Crystal & Space group & Functional & Result & experiment \\
\hline
Ti$_{3}$Ni$_{8}$In$_{5}$ & Pm-3m, #221 & r²SCAN & calculated energy gap 0.00 eV & - \\
strontium metatantalate (SrTa$_{2}$O$_{6}$) & P-31m, #162 & HSE06 & calculated min. direct gap 6.05 eV & SrTa2O6 (orthorhombic, Pnma): band gap = 4.4 eV \\
IrTcF$_{8}$ & C2/c, #15 & r²SCAN & formation energy with respect to competing phases 48 meV per atom & - \\
Ti$_{3}$SBr$_{7}$ & P3m1, #156 & r2SCAN+rVV10 & magnetization M 0.27 μB/atom & - \\